Calculated properties

According to harmonic transition-state theory on RPBE//rev-vdW-DF2, the reaction Ni(CH2CHCH2)(Cp)* → Ni(cyclo[CCHCHCHCH])(CH2CHCH2)* + H* on Ni-terminated δ-Ni2Si(100) (axes b < a < c) precovered with 7.6 H per nm² (slab cell with a surface area of 1.05 nm²) (remark: the layer rearranges into a higher form than its reference, and a lower one may exist; an adsorbate's ring lies on the surface, and has nearly left its metal; DFT didn't follow the whole path; may be too fast, as any rise to the separated fragments isn't counted; the reactant is unbound in this method, so this means little) has a log10 of the forward rate constant in s⁻¹ at 200 °C of 0.9, a log10 of the forward rate constant in s⁻¹ at 300 °C of 3.1 and a log10 of the forward rate constant in s⁻¹ at 400 °C of 4.7.
According to PBEsol at r2SCAN's lattice, Al on Si's site next to interstitial Cu in α-quartz SiO2 (space group P3221) (charge +1, C1 symmetry, local vibrational mode: the 2nd highest of 2, mostly of atoms other than the defect's Al, in a phonon gap) (remark: its lab check passed, but had no case like this; may lie within the host's longitudinal optical band) has a mode frequency (harmonic) of 881 cm-1.
At the ωB97M-V//ωB97X-D3(BJ) level, the product complex (PC) of the gas-phase protolysis reaction Sc(N(CH<sub>3</sub>)<sub>2</sub>)3 + HBr → Sc(N(CH<sub>3</sub>)<sub>2</sub>)2Br + HN(CH<sub>3</sub>)<sub>2</sub> (in the singlet electronic state) (remark: not checked against measurements) shows a relative enthalpy ΔH at 298 K (isolated reactants taken as zero) of -268.5 kJ mol⁻¹.
At the PW6B95-D3(BJ)//ωB97X-D3(BJ) level, the gas-phase oxidative addition RhCp(CO) + HBr → RhHCpBr(CO) (remark: the same calculation in ωB97M-V missed its lab check on transition metals' reaction enthalpies) shows a ΔH<sub>r</sub>(T = 298 K) of -177.2 kJ mol⁻¹.